Simulation summary

monoclinic HfO2 [P21/c], C on O's site next to La on Hf's site, on the O site with 3 Hf neighbours at a mean 2.08 Å, net spin 1 μB at charge +2 and 2 μB at charge +1, in a metastable form at charge +2 by HSE06 (remark: it has rearranged away from the named sites; one charge is never the lowest (negative U); such energies were too low in their lab check) → vertical optical emission energy, conduction band to defect, charge +2 before capture 1.85 eV, vertical photoionisation energy for electron release from charge state +1 4.71 eV
4H-SiC [P63mc], C on Si's site next to Mg on Si's site, on the hexagonal site of Si and the quasi-cubic site of Si, net spin 2 μB at charge 0 and 1 μB at charge -1, in a metastable form at charge -1 by HISS (remark: the spin is unsure) → mass-weighted atomic displacement between the relaxed 0 and -1 charge states 0.88 amu^½ Å, max. atomic displacement, 0/-1 0.08 Å
silicon-I, Coᵢ-Zn_Si, lowest-energy structure taken separately for each charge by r2SCAN (remark: the spin is unsure; one charge would lose its carrier to a band) → donor level (+1/0) above Ev -0.04 eV, pressure dependence of the (+1/0) level above EV, d(ET − EV)/dP -3 meV/GPa, pressure derivative of the (+1/0) level depth below the conduction-band minimum -14 meV/GPa
zinc-blende gallium antimonide, Hᵢ-Zn_Ga, 0 charge state, C_3v configuration by r2SCAN → defect bond length d_H-Sb from a single-k-point calculation in the 64-site supercell 1.737 Å, net spin magnetic moment 0 μB
TaN [P-62m], ε-phase structure, in shear on (01-10) along [2-1-10], other stresses relaxed by r2SCAN → length of the most stretched Ta–N bond at 17.5% shear strain 2.139 Å, length of the most stretched Ta–N bond at 21% shear strain 2.165 Å, length of the most stretched Ta–N bond at 24.5% shear strain 2.192 Å, length of the most stretched Ta–N bond at 25.6% shear strain 2.189 Å, length of the most stretched Ta–N bond at 28% shear strain 2.169 Å
clean GaN(10-10) surface, surface Ga atom (bonded to 3 N, and to Cl of the adsorbate; 0.1 Å below the adsorbate-free surface's top heavy atom; Ga-N 1.89 to 1.99 Å, Ga-adsorbate Cl 2.25 Å; one of 2 alike) beside intact adsorbed TaCl5, adsorption density 1.01 nm⁻² by PBEsol ΔSCF on r2SCAN+rVV10 geometries (remark: its lab check passed, but had no case like this; partly dissociated, with a bond stretched by over 18%) → Ga 2p3/2 CLS relative to the substrate component 0.87 eV
a 4-atom Nb cluster on bare WC(0001), ending in W, unreacted with the surface by RPBE (remark: the same calculation in r2SCAN+rVV10 missed its lab check) → energy change on going from the flat-lying to the heaped or upright form 0.60 eV
amorphous Y2O3, reaction Y-O + HCl → Y-Cl + H-O of one molecule with one Y-O bond, at one 2.19 Å bond picked for a low transition state, with the attacked Y bonded to 6 O, and the leaving O to 3 Y at angles of 113° and 124° to the bond, in the product by r2SCAN+rVV10 (remark: a learned potential made the glass; other bonds change too; the molecule falls apart with no barrier; the attacked bond doesn't fully break) → net atomic charge on the attacked Y (Bader) 2.20 e, partial charge (Bader) on the leaving O -1.39 e, atoms-in-molecules (AIM) net charge of the molecule's chlorine -0.80 e, partial charge (Bader) on the transferred H 0.60 e
reaction Ni(acac)2* → Ni(CH3C(O)CC(CH3)O)(acac)* + H* on Al/Ni-terminated NiAl(110) precovered with 4.9 C2H5 per nm², 1.64 nm² cell, acac: acetylacetonate by rev-vdW-DF2 → C-H separation at the saddle point for the dissociating bond 1.59 Å, transition-state imaginary-mode wavenumber with immobile slab atoms, sign dropped 877 cm⁻¹, net Bader charge of the adsorbate at the transition state -1.45 e, ΔE_ZPE‡ for the forward reaction -0.17 eV
amorphous In2O3, In atom (with a share of the trapped electrons; neighbours O at 2.12, 2.17 and 2.19 Å; nearest metal In at 3.19 Å; 2.94 Å from the defect) at interstitial H (charge -1; as a hydroxyl; nearest metals In at 2.6 Å, In at 2.7 Å, In at 2.7 Å, In at 2.9 Å and In at 3.5 Å) by HSE06 on r2SCAN geometries (remark: such values missed their lab check, which had only other elements; a learned potential made the glass; it may ionize in a larger cell; metals trap two of the electrons, and in HSE06 such forms are almost never as stable as charge +1; includes a lasting rearrangement of the glass) → ¹¹⁵In quadrupolar coupling constant C_Q 263 MHz, electric field gradient asymmetry parameter 0.19
the gas-phase protolysis Mo(CH3O)Cl4 + CH3OH → Mo(CH3O)2Cl3 + HCl by r2SCAN-D4//ωB97X-D3(BJ) (remark: the same calculation in ωB97M-V missed its lab check on transition metals' reaction enthalpies) → 298 K reaction enthalpy -27.8 kJ/mol
amorphous Ga-Zn oxide (Ga:Zn = 1:2), O atom (bonded to 1 Ga and 3 Zn at 1.86 to 2.16 Å) (the higher in coupling of 2 such), defect-free, quenched sample 4 by r2SCAN (remark: such values missed their lab check; a learned potential made the glass) → nuclear quadrupole coupling constant C_Q of ¹⁷O 3.20 MHz, electric field gradient asymmetry parameter 0.78
am-SiO₂ with a surface OH concentration of 4.1 per nm², N atom (in a molecule with no bond to the surface; bonded to 2 H and C; accepting an H bond from O, donating an H bond to O) of intact adsorbed MeNH2, adsorption density 0.69 nm⁻² by HSE06 ΔSCF on r2SCAN+rVV10 geometries (remark: its lab check passed, but had no case like this; one small patch, and a learned potential made the glass; the surface is metastable, as it has a lower form) → N 1s binding energy (referenced to the vacuum level of the adsorbate-free surface, calibrated to one measured line) 405.47 eV
interstitial O near the a-HfO₂/a-InGaZnO₄ interface, 0.8 Å into the amorphous HfO2 from interface 2, bonded to 1 Hf + 1 In + 1 O at charge 0, bonded to 3 Hf + 1 In at charge -2, Fermi level at the VBM of amorphous InGaZnO4, against O2 molecules by HISS (remark: one site in one model; not checked against measurements) → defect formation energy E_f for q = 0 0.64 eV, defect formation energy E_f for q = -1 3.67 eV
Hf₀.₅Zr₀.₅O₂-on-SiO₂ dielectric stack on the (001) surface of silicon, O atom (bonded to 3 Zr at 2.07 to 2.38 Å and 1 Hf at 2.15 Å; 2.4 Å from the defect's centre; 2.7 Å into the amorphous Hf0.5Zr0.5O2 from the SiO2/Hf0.5Zr0.5O2 interface nearest the channel's lower face) at an O vacancy (charge 0; 0.9 Å into the amorphous Hf0.5Zr0.5O2 from the SiO2/Hf0.5Zr0.5O2 interface nearest the channel's lower face) in a stack by PBEsol ΔSCF on HSE06 geometries (remark: atoms' shifts narrowly missed their lab check; one small model of the interface; a final state kept from drawing electrons into an empty level; includes this model's interface dipole) → ΔEB(O 1s) relative to the average inside the defect-free amorphous SiO₂ on the upper channel surface -1.01 eV, ground-state part of the O 1s core-level binding-energy shift vs. the average line in defect-free a-SiO₂ on the channel's upper face 0.44 eV, final-state effect on the O 1s core-level shift relative to the mean O 1s line of pristine amorphous SiO₂ on the channel's upper face -1.45 eV
Ta(110) + 9.8 Cl/nm² (adsorbed on the bare surface), cell area 0.92 nm² by RPBE//r2SCAN+rVV10 (remark: r2SCAN+rVV10 missed its lab check on level shifts) → work function 3.80 eV, change in work function from the unmodified surface -0.83 eV
gas-phase dissociative ionization e⁻ + SbCl2(NHtBu) → SbCl(NHtBu)⁺ + Cl + 2 e⁻ by PBE0-D3(BJ)//ωB97X-D3(BJ) (remark: not checked against measurements) → thermochemical threshold Eth(0 K) 10.24 eV
second transition state (TS2) in the mechanism by which HF cleaves the Ta–O bond of TaO(OH)₂-OTaO(OH)₂ (a cluster representing Ta₂O₅) in water, 1 further explicit water, etchant at 1 mol/L, a path on which the metal first binds the new group; at this point: Ta-O breaks by B3LYP-D4/C-PCM → internuclear distance of the scissile Ta–O bond to the leaving group 3.105 Å, magnitude of the unstable-mode frequency 76 cm⁻¹
trimolybdenum silicide [Pm-3n], Nb_Mo, chemical-potential range limited by precipitation of the pure elements or by vacancies forming spontaneously, without other compounds as competing phases by RPBE on r2SCAN geometries (remark: not checked against measurements) → Nb impurity formation energy in the Mo-rich limit, referenced to bulk Nb -0.33 eV, Nb impurity formation energy in the Si-rich limit, referenced to bulk Nb -0.74 eV
amorphous 5:1:6 indium-gallium-zinc oxide, Zn atom (bonded to 4 O at 1.89 to 2.14 Å), melt-quench model no. 6, without defects by r2SCAN (remark: such values missed their lab check; a learned potential made the glass) → ⁶⁷Zn quadrupole coupling C_Q (eQV_zz/h) -27.0 MHz, electric field gradient asymmetry parameter 0.68
In-Ga-O in the amorphous phase (In:Ga at. ratio 1:2), O atom (bonded to 1 In and 2 Ga at 1.79 to 2.08 Å), melt-quench model no. 7, without defects by HSE06 on r2SCAN geometries (remark: such values missed their lab check; a learned potential made the glass) → nuclear quadrupole coupling constant C_Q of ¹⁷O 5.66 MHz
(2×1)-reconstructed Si₀.₅Ge₀.₅(100) surface with each dimer atom capped by a single H, gain peak (mostly the symmetric C-H stretch of CH2 bonded to C and N) in the infrared difference spectrum (after less before, reacting groups only, field normal to the surface, 20 cm-1 line width) of the step Si-H* + Hf(NEtMe)4 → Si-Hf(NEtMe)3* + HNEtMe, simulation cell of 1.2 nm² by r2SCAN+rVV10 (remark: one random arrangement of the alloy; the product may have lower forms) → band position (harmonic approximation) 2908 cm⁻¹
hydroxylated (-111) surface of monoclinic ZrO₂ with 4.5 bridging OH groups per nm², N atom (bonded to 2 C and Hf) of intact adsorbed HfCp(NMe2)3, adsorption density 0.75 nm⁻² by r2SCAN ΔSCF on r2SCAN+rVV10 geometries (remark: not checked against measurements; partly dissociated, with a bond stretched by over 18%; at best metastable, as a reacted form is lower; a bond of the surface opens) → N 1s CLS referenced to N bonded to 2 C and Hf in free CpHf(NMe2)3, average of 3 like atoms -1.03 eV, initial-state component of the N 1s core-level shift (CLS) with respect to N bonded to 2 C and Hf in the free HfCp(NMe2)3 molecule, averaged over the 3 such atoms -0.12 eV, screening part of the nitrogen 1s chemical shift, ref. N bound to 2 C and Hf in gaseous (C5H5)Hf(NMe2)3, averaged over 3 such atoms -0.91 eV
reaction H2O2* → 2 OH* on Rh(111) precovered with 1.9 (MeCp) per nm², A = 1.57 nm² by r2SCAN+rVV10//rev-vdW-DF2 (remark: the same calculation in rev-vdW-DF2 missed its lab check on clean surfaces' barriers; the slab's lower magnetic state isn't used) → activation energy (Ea) relative to the adsorbed reactant state 0.12 eV, reverse activation energy relative to the separately adsorbed products 3.20 eV